First-principles data

Q: What does SevenNet-l3i5 (machine-learned potential) give for Ce2NOCl in P3m1?
A: The lowest optical phonon at the zone centre (negative if imaginary) is 95.89 cm⁻¹.